Computed values

## CsRbSiH<sub>6</sub> (F-43m)
HSE results
remark: doubtful: it includes the strain energy of another functional's geometry
ΔE<sub>mix</sub> vs. Fm-3m Cs<sub>2</sub>SiH<sub>6</sub> and Fm-3m Rb<sub>2</sub>SiH<sub>6</sub>: 4.098 meV atom⁻¹